Calculated properties

Ta on W's site beside a vacancy of Se in free-standing monolayer 2H-WSe2 was studied in DFT-HSE06 (remark: a lower bound, as the guest's own compounds aren't counted; not checked against measurements), where its formation energy when neutral (W-rich, with Ta from bcc Ta) equals 1.13 eV and its formation energy when neutral (Se-rich, with Ta from bcc Ta) equals 0.16 eV.

Within DFT-HSE06, a single S interstitial in the interior of a freestanding, 2% biaxially tensile-strained 2H-WS2 monolayer (remark: the same atoms are lower as another defect; not checked against measurements) is found to have a formation energy when neutral (from α-S) of 5.88 eV, a formation energy when neutral (W-rich) of 7.23 eV and a formation energy when neutral (S-rich) of 5.88 eV.

Pt substituting for Mo in free-standing monolayer 2H-MoS2 was studied in r²SCAN+rVV10 (remark: a lower bound, as the guest's own compounds aren't counted; not checked against measurements), where its formation energy when neutral (Mo-rich, with Pt from fcc Pt) equals 5.02 eV and its formation energy when neutral (S-rich, with Pt from fcc Pt) equals 2.25 eV.